- HfSnO₄ [P2₁/c, monoclinic]: PBE (remark: doubtful: it includes the strain energy of another functional's geometry) energy of formation -2.47 eV per atom